DFT results

Compound & Space group & Method & Result \\
\hline
MgCd2As2 & P-3m1 & hybrid DFT (HSE06) & theoretical band gap 0.49 eV \\
YNiAs & P6$_3$/mmc & WC & volume 17.7 Å³ per atom \\
CrPt4Pd & Pmmm & BLYP & density of states within about 0.4 eV of the Fermi level 1.280 states/eV per atom; spin polarisation near the Fermi level 28.69 %; largest spin moment on one atom 2.399 μB \\
InGa$_3$Sb$_2$As$_2$ & Pm & DFT (r2SCAN) & mean distance from Sb to its 4 nearest neighbours 2.680 Å; mean distance from As to its 4 nearest neighbours 2.535 Å \\